Compound & System & Method & Remark & net GPC (Rh, 100 °C) [atoms/nm²] \\
\hline
thermal Rh ALD on Rh(111) with [Rh(hfac)(CO)₂] as precursor and B₂H₆ as co-reactant & doses: 10 Pa for 2 s then 100 Pa for 10 s, with 5 s purges, hfac: hexafluoroacetylacetonate & a mean-field microkinetic model on optB88-vdW//rev-vdW-DF2 (worse than guessing on published processes) & this model missed its lab check; the model has no sink for the precursor's carbon, so any that stays limits growth; saturation is unsure, as dense layers rebuild the surface; no growth of Rh, with solid B13C2 favoured; that may be false, as this functional puts deposition too far uphill; not yet steady & 0.010 \\